Calculated properties

CdZn3Se4 (cadmium zinc selenide) (space group P-4m2), Sb-for-Se substitution (next to 4 Zn), 1 in 16 / r2SCAN / substitutional energy: 2.55 eV
MgB2C2 (space group Pnnm) / r²SCAN+D3(BJ) / volume: 9.1 Å3/atom
Cd2SnSiP4 (space group I-4) / r²SCAN+SOC (remark: doubtful: it includes the strain energy of another functional's geometry) / formation energy from the elements: -0.23 eV/atom
(001)-oriented inverse perovskite Ba3SiO surface, 14.8 Å film / PBEsol / electron affinity χ: 1.49 eV